Calculated properties

W2Si [Fddd] / r2SCAN / bulk modulus: 300 GPa
Tm6Zn23 [Fm-3m] / r2SCAN / bulk modulus: 90 GPa
Sc3ZnAl3 [Imm2] / r2SCAN / bulk modulus: 83 GPa
Cr4Al3 [I4/mmm] / r2SCAN / bulk modulus: 108 GPa
SrCa2Ga2Al2 [R-3m] / r2SCAN / bulk modulus: 32 GPa
GeF2 [P212121] / r2SCAN+rVV10 / bulk modulus: 20 GPa
W2AlGe3 [P4mm] / r2SCAN / bulk modulus: 190 GPa
Co2FeSnO6 [R3] / r2SCAN+U / bulk modulus: 199 GPa